First-principles data

Within G0W0 from r2SCAN (with r2SCAN's spin-orbit coupling added), trigonal Mg2 P2 Sr1 (P-3m1) is found to have a computed spin-orbit-corrected G0W0 minimum direct gap of 3.41 eV and a computed E_g,dir − E_g (G0W0+SOC) of 0.85 eV.